DFT results

crystal & space group & system & functional & atomic volume [Å^3/atom] \\
\hline
Sr₂AlTaO₆ (strontium aluminum tantalate) & C2/m, #12 & [010] axis strained uniaxially by +1.5% & PET-OMat-S (machine-learned potential) & 12.2 \\